MnRh₅Pt₆ in Immm by DFT (r2SCAN) => plasma frequency 3.58 eV, square root of the mean-square Fermi velocity 2.46 ×10⁵ m/s, bulk resistivity × electron mean free path 10.5 ×10⁻¹⁶ Ω m², lowest plasma frequency ω_p 3.10 eV, maximum plasma frequency 3.90 eV, electrical resistivity times electron mean free path (ρ·λ) for transport along the best axis 9.10 ×10⁻¹⁶ Ω m²
Nb₅V₂Mo₄ in C2/m by DFT (r2SCAN) => plasma frequency 6.24 eV, square root of the mean-square Fermi velocity 5.34 ×10⁵ m/s, bulk resistivity × electron mean free path 7.28 ×10⁻¹⁶ Ω m², lowest plasma frequency ω_p 5.52 eV, maximum plasma frequency 7.22 eV, electrical resistivity times electron mean free path (ρ·λ) for transport along the best axis 5.62 ×10⁻¹⁶ Ω m²
Pd2ZrGa in Fm-3m by DFT (r2SCAN) => plasma frequency 4.43 eV, square root of the mean-square Fermi velocity 4.35 ×10⁵ m/s, bulk resistivity × electron mean free path 11.6 ×10⁻¹⁶ Ω m²
LaMg₂Ga₂ in P4/mmm by DFT (r2SCAN) => plasma frequency 5.10 eV, square root of the mean-square Fermi velocity 6.81 ×10⁵ m/s, bulk resistivity × electron mean free path 13.7 ×10⁻¹⁶ Ω m², lowest plasma frequency ω_p 4.73 eV, maximum plasma frequency 5.77 eV, electrical resistivity times electron mean free path (ρ·λ) for transport along the best axis 11.7 ×10⁻¹⁶ Ω m²